First-principles data

At the r2SCAN level, Y2ScRh3 (Cmmm) shows an imaginary part of the dielectric constant due to interband transitions at 0.5 eV of 80, an imaginary part of the dielectric constant due to interband transitions at 0.75 eV of 43, an imaginary part of the dielectric constant due to interband transitions at 1 eV of 34, an imaginary part of the dielectric constant due to interband transitions at 1.25 eV of 19, an imaginary part of the dielectric constant due to interband transitions at 1.5 eV of 14 and an imaginary part of the dielectric constant due to interband transitions at 2 eV of 9.4.

According to r2SCAN, YbNi4P2 (P42/mnm) has an imaginary part of the dielectric constant due to interband transitions at 0.5 eV of 117, an imaginary part of the dielectric constant due to interband transitions at 0.75 eV of 53, an imaginary part of the dielectric constant due to interband transitions at 1 eV of 30, an imaginary part of the dielectric constant due to interband transitions at 1.25 eV of 24, an imaginary part of the dielectric constant due to interband transitions at 1.5 eV of 21 and an imaginary part of the dielectric constant due to interband transitions at 2 eV of 14.

At the r2SCAN level, Y3PtAl3Si2 (P-62m) shows an imaginary part of the dielectric constant due to interband transitions at 3 eV of 20 and an imaginary part of the dielectric constant due to interband transitions at 5 eV of 9.2.

According to r2SCAN, Ba4Pt2Ga3 (C2/m) has an imaginary part of the dielectric constant due to interband transitions at 3 eV of 7.2 and an imaginary part of the dielectric constant due to interband transitions at 5 eV of 4.5.

At the r2SCAN level, CaAu6In (Amm2) shows an imaginary part of the dielectric constant due to interband transitions at 0.5 eV of 135, an imaginary part of the dielectric constant due to interband transitions at 0.75 eV of 70, an imaginary part of the dielectric constant due to interband transitions at 1 eV of 49, an imaginary part of the dielectric constant due to interband transitions at 1.25 eV of 26, an imaginary part of the dielectric constant due to interband transitions at 1.5 eV of 15 and an imaginary part of the dielectric constant due to interband transitions at 2 eV of 8.4.

At the r2SCAN level, La2Rh5Ga2Sn (P4/mbm) shows an imaginary part of the dielectric constant due to interband transitions at 3 eV of 13 and an imaginary part of the dielectric constant due to interband transitions at 5 eV of 11.

At the r2SCAN level, Sc4Ru3Au (P4/mmm) shows an imaginary part of the dielectric constant due to interband transitions at 0.5 eV of 96, an imaginary part of the dielectric constant due to interband transitions at 0.75 eV of 57, an imaginary part of the dielectric constant due to interband transitions at 1 eV of 39, an imaginary part of the dielectric constant due to interband transitions at 1.25 eV of 19, an imaginary part of the dielectric constant due to interband transitions at 1.5 eV of 14 and an imaginary part of the dielectric constant due to interband transitions at 2 eV of 13.

At the r2SCAN level, Cr3Ni (Cmmm) shows an imaginary part of the dielectric constant due to interband transitions at 0.5 eV of 33, an imaginary part of the dielectric constant due to interband transitions at 0.75 eV of 27, an imaginary part of the dielectric constant due to interband transitions at 1 eV of 25, an imaginary part of the dielectric constant due to interband transitions at 1.25 eV of 31, an imaginary part of the dielectric constant due to interband transitions at 1.5 eV of 36 and an imaginary part of the dielectric constant due to interband transitions at 2 eV of 28.

According to r2SCAN, Hf2SnC MAX phase has an imaginary part of the dielectric constant due to interband transitions at 0.5 eV of 19, an imaginary part of the dielectric constant due to interband transitions at 0.75 eV of 24, an imaginary part of the dielectric constant due to interband transitions at 1 eV of 22, an imaginary part of the dielectric constant due to interband transitions at 1.25 eV of 19, an imaginary part of the dielectric constant due to interband transitions at 1.5 eV of 17 and an imaginary part of the dielectric constant due to interband transitions at 2 eV of 16.

At the r2SCAN level, Cu3Si (I4/mmm) shows an imaginary part of the dielectric constant due to interband transitions at 3 eV of 9.8 and an imaginary part of the dielectric constant due to interband transitions at 5 eV of 8.2.

According to r2SCAN, Ca2ZrNbN4 (P2/m) has an imaginary part of the dielectric constant due to interband transitions at 3 eV of 9.0 and an imaginary part of the dielectric constant due to interband transitions at 5 eV of 3.5.

At the r2SCAN level, SrLaPt2In4 (Amm2) shows an imaginary part of the dielectric constant due to interband transitions at 3 eV of 11 and an imaginary part of the dielectric constant due to interband transitions at 5 eV of 6.0.

According to r2SCAN, Zr3PdPt2Al3 (P-62m) has an imaginary part of the dielectric constant due to interband transitions at 3 eV of 12 and an imaginary part of the dielectric constant due to interband transitions at 5 eV of 13.

According to r2SCAN+rVV10, AgPd4Te8 (F-43m) has an imaginary part of the dielectric constant due to interband transitions at 0.5 eV of 22, an imaginary part of the dielectric constant due to interband transitions at 0.75 eV of 31, an imaginary part of the dielectric constant due to interband transitions at 1 eV of 24, an imaginary part of the dielectric constant due to interband transitions at 1.25 eV of 30, an imaginary part of the dielectric constant due to interband transitions at 1.5 eV of 26 and an imaginary part of the dielectric constant due to interband transitions at 2 eV of 15.

According to r2SCAN, Ni3Zn5 (Cmmm) has an imaginary part of the dielectric constant due to interband transitions at 0.5 eV of 73, an imaginary part of the dielectric constant due to interband transitions at 0.75 eV of 34, an imaginary part of the dielectric constant due to interband transitions at 1 eV of 25, an imaginary part of the dielectric constant due to interband transitions at 1.25 eV of 19, an imaginary part of the dielectric constant due to interband transitions at 1.5 eV of 16 and an imaginary part of the dielectric constant due to interband transitions at 2 eV of 10.

At the r2SCAN level, TiNb2Si6 (C222) shows an imaginary part of the dielectric constant due to interband transitions at 0.5 eV of 39, an imaginary part of the dielectric constant due to interband transitions at 0.75 eV of 22, an imaginary part of the dielectric constant due to interband transitions at 1 eV of 18, an imaginary part of the dielectric constant due to interband transitions at 1.25 eV of 17, an imaginary part of the dielectric constant due to interband transitions at 1.5 eV of 16 and an imaginary part of the dielectric constant due to interband transitions at 2 eV of 17.

According to r2SCAN, La4Pt2Cu5 (P2/m) has an imaginary part of the dielectric constant due to interband transitions at 3 eV of 12 and an imaginary part of the dielectric constant due to interband transitions at 5 eV of 6.3.

At the r2SCAN level, Ca2ScPt4Ga3 (P-4m2) shows an imaginary part of the dielectric constant due to interband transitions at 0.5 eV of 69, an imaginary part of the dielectric constant due to interband transitions at 0.75 eV of 60, an imaginary part of the dielectric constant due to interband transitions at 1 eV of 40, an imaginary part of the dielectric constant due to interband transitions at 1.25 eV of 29, an imaginary part of the dielectric constant due to interband transitions at 1.5 eV of 26 and an imaginary part of the dielectric constant due to interband transitions at 2 eV of 14.

At the r2SCAN level, Sc3ZrAl2 (P4/mmm) shows an imaginary part of the dielectric constant due to interband transitions at 0.5 eV of 43, an imaginary part of the dielectric constant due to interband transitions at 0.75 eV of 34, an imaginary part of the dielectric constant due to interband transitions at 1 eV of 34, an imaginary part of the dielectric constant due to interband transitions at 1.25 eV of 29, an imaginary part of the dielectric constant due to interband transitions at 1.5 eV of 24 and an imaginary part of the dielectric constant due to interband transitions at 2 eV of 23.

At the r2SCAN level, ordered ZrGa1.5Al1.5 (Pmmm) shows an imaginary part of the dielectric constant due to interband transitions at 0.5 eV of 78, an imaginary part of the dielectric constant due to interband transitions at 0.75 eV of 43, an imaginary part of the dielectric constant due to interband transitions at 1 eV of 30, an imaginary part of the dielectric constant due to interband transitions at 1.25 eV of 22, an imaginary part of the dielectric constant due to interband transitions at 1.5 eV of 17 and an imaginary part of the dielectric constant due to interband transitions at 2 eV of 14.

At the r2SCAN level, ordered LaPd2Sn0.5Ge1.5 (P-4m2) shows an imaginary part of the dielectric constant due to interband transitions at 3 eV of 7.9 and an imaginary part of the dielectric constant due to interband transitions at 5 eV of 8.3.

According to r2SCAN+rVV10, Ba2Au4GeSb3 (P-4m2) has an imaginary part of the dielectric constant due to interband transitions at 3 eV of 12 and an imaginary part of the dielectric constant due to interband transitions at 5 eV of 7.1.

According to r2SCAN, AuIn4 (Ccce) has an imaginary part of the dielectric constant due to interband transitions at 0.5 eV of 140, an imaginary part of the dielectric constant due to interband transitions at 0.75 eV of 88, an imaginary part of the dielectric constant due to interband transitions at 1 eV of 58, an imaginary part of the dielectric constant due to interband transitions at 1.25 eV of 44, an imaginary part of the dielectric constant due to interband transitions at 1.5 eV of 43 and an imaginary part of the dielectric constant due to interband transitions at 2 eV of 22.

According to r2SCAN, Ti5Mn4Au (P4/mmm) has an imaginary part of the dielectric constant due to interband transitions at 0.5 eV of 64, an imaginary part of the dielectric constant due to interband transitions at 0.75 eV of 49, an imaginary part of the dielectric constant due to interband transitions at 1 eV of 40, an imaginary part of the dielectric constant due to interband transitions at 1.25 eV of 29, an imaginary part of the dielectric constant due to interband transitions at 1.5 eV of 27 and an imaginary part of the dielectric constant due to interband transitions at 2 eV of 23.